Calculated properties

[WC] Cd4S2TeSe (space group Pm): enthalpy of formation = -0.53 eV atom⁻¹
[PBE+D3(BJ)] GaNbS2Se2 (space group Pm): enthalpy of formation = -0.67 eV atom⁻¹
[PET-OMAD-S (machine-learned potential)] ordered PbSnSe1.5S0.5 (space group I4/mmm): enthalpy of formation = -0.49 eV atom⁻¹
[PBE] Fe2VN3 (space group P3m1) (remark: doubtful: it includes the strain energy of another functional's geometry): enthalpy of formation = -0.50 eV atom⁻¹
[PBE] ordered Mg0.5Zn0.5F2 (space group P-42_1m): enthalpy of formation = -2.91 eV atom⁻¹
[PET-OMAD-S (machine-learned potential)] AgAlTe2 (space group I-42d): enthalpy of formation = -0.28 eV atom⁻¹
[MACE-MPA-0 (machine-learned potential)] C54 TiGe2 (space group Fddd): enthalpy of formation = -0.43 eV atom⁻¹
[rev-vdW-DF2] ordered In0.75Ga0.25Se0.75S0.25 (space group Cm): enthalpy of formation = -0.51 eV atom⁻¹
[r²SCAN+rVV10] In8AlGaAs10 (space group Pm) (remark: doubtful: it includes the strain energy of another functional's geometry): enthalpy of formation = -0.37 eV atom⁻¹
[PBE] hexagonal Y2O2S (space group P-3m1): enthalpy of formation = -3.22 eV atom⁻¹
[PBEsol] W2CoNi (space group Pmmm): enthalpy of formation = 0.02 eV atom⁻¹
[PET-OMAD-S+D3(BJ) (machine-learned potential)] ordered Mg0.25Cd0.5Zn0.25S (space group Cm): enthalpy of formation = -0.91 eV atom⁻¹